Q: What does GGA-PBEsol give for Pd8SbSe2 (space group C2/m)?
A: The V/N is 15.7 A^3/atom.